{"compound": "amorphous InGaZnO4 generated with a cooling rate of 270 K/ps", "system": "O atom (bonded to 1 In, 1 Ga and 2 Zn; to 1 In, 1 Ga and 1 Zn without the defect; 3.74 Å from the defect) at interstitial H (charge -1; as a hydroxyl; nearest metals Zn at 2.4 Å, Zn at 2.5 Å, Ga at 2.5 Å, Zn at 2.9 Å and Zn at 3.1 Å)", "method": "DFT-r2SCAN", "remark": "not checked against measurements; a learned potential made the glass; metals trap two of the electrons, and in HSE06 such forms are almost never as stable as charge +1; without the cell's charged background, about 0.2 eV higher per unit of positive charge; with the core hole its sign may differ", "O 1s XPS binding energy shift (initial-state approximation) referenced to the mean of all O sites in the defect-free film [eV]": 0.09, "O 1s binding energy shift without final-state effects, relative to the same atom in the absence of the defect [eV]": 0.42}